DFT results

F on the S site in SnGeS3 (P21/c) (4e site (0.05, 0.68, 0.92)) was studied in r2SCAN+rVV10 with HSE06 band edges, where its transition level (+1/−1) above Ev equals 0.91 eV and its transition level (+1/−1) below Ec equals 1.26 eV.

Si on the Sb site in BiSnSbO6 (P-31c) was studied in r2SCAN with HSE06 band edges (remark: further charges may be stable), where its acceptor level (0/−1) above Ev equals 0.60 eV and its acceptor level (0/−1) below Ec equals 2.85 eV.

Within DD-RSH-CAM, interstitial Pd in AlN is found to have a transition level (+4/+3) above Ev of 0.21 eV, a transition level (+4/+3) below Ec of 6.26 eV, a triple donor level (+3/+2) above Ev of 0.62 eV, a triple donor level (+3/+2) below Ec of 5.85 eV, a double donor level (+2/+1) above Ev of 1.93 eV and a double donor level (+2/+1) below Ec of 4.54 eV.

Within r2SCAN with HSE06 band edges, Al on the Zn site in Ca2ZnO3 (Cmc21) is found to have a donor level (+1/0) above Ev of 4.00 eV and a donor level (+1/0) below Ec of 0.07 eV.

Within r2SCAN with HSE06 band edges, antisite Ge on the Zn sublattice in chalcopyrite ZnGeAs2 is found to have a double donor level (+2/+1) above Ev of 0.74 eV, a double donor level (+2/+1) below Ec of 0.29 eV, a donor level (+1/0) above Ev of 0.98 eV and a donor level (+1/0) below Ec of 0.05 eV.

Within DFT-HSE06, Sn on the Bi site in Bi25GaO39 (P1) (1a (0.25, 0.07, 0.58)) is found to have a transition level (+1/−1) above Ev of 1.86 eV and a transition level (+1/−1) below Ec of 1.57 eV.

Within r2SCAN+rVV10 with HSE06 band edges, interstitial Mo in galena (PbS) (Fm-3m) (remark: further charges may be stable) is found to have a transition level (+4/+3) above Ev of 0.47 eV, a transition level (+4/+3) below Ec of 0.34 eV, a triple donor level (+3/+2) above Ev of 0.63 eV and a triple donor level (+3/+2) below Ec of 0.18 eV.

A Sc vacancy in ZnSc2O4 (Fd-3m) was studied in r2SCAN with HSE06 band edges, where its triple acceptor level (−2/−3) above Ev equals 1.95 eV and its triple acceptor level (−2/−3) below Ec equals 2.93 eV.